6.25 cat.% Y-doped tetragonal (P42/nmc) HfO2 with charge-compensating vacancies on 1.56% of the oxygen sites and the dopants filling consecutive cation planes perpendicular to the c axis of the polar phase, no applied stress or strain, modeled with a Hf30Y2O63 cell by GGA-PBEsol (remark: the same calculation in r2SCAN+rVV10 missed its lab check; the cell is held, and may deform if free) -> mean static permittivity (at fixed strain) 64.0, lowest principal static permittivity (at fixed strain) 22.7, middle principal static permittivity (at fixed strain) 64.7, highest principal static permittivity (at fixed strain) 104.6